Calculated properties

orthorhombic germanium oxide [#72] (under an applied pressure of 6 GPa) was studied in HSE06+D3, where its lowest zone-center optical phonon frequency (negative if imaginary) equals 156.4 1/cm.